Computed values

Within r2SCAN+rVV10, the perovskite phase of BaTiO3 (fully relaxed, R3m, pseudocubic setting, a ≤ b ≤ c) (remark: this method missed its lab check; the cell is polar, so this may be a frozen ferroelectric's response) is found to have a soft-mode dielectric strength normalised to the sum over all polar phonons (E ∥ a) of 0.19 and a soft-mode fraction of the ionic dielectric constant along b of 0.19. perovskite SrTiO3 with 4 La for Sr and 4 Sc for Ti in 8 formula units (one quasi-random cell, stress-free, space group P1, pseudocubic axes a ≤ b ≤ c) was studied in LDA (remark: the same calculation in r2SCAN+rVV10 missed its lab check; the cell is polar, so this may be a frozen ferroelectric's response; omits the quantum motion that keeps real SrTiO3 non-polar), where its soft-mode dielectric strength normalised to the sum over all polar phonons (E ∥ a) equals 0.15. Within r2SCAN+rVV10, a TiO2/SnO2 superlattice (anatase structure, (001) orientation) (I-4m2 phase, stress-free 1/1 cation-layer sequence, a ≤ b along the ideal anatase cell axes) (remark: this method missed its lab check) is found to have a soft-mode dielectric strength normalised to the sum over all polar phonons (E ∥ a) of 0.72 and a soft-mode fraction of the ionic dielectric constant along b of 0.72.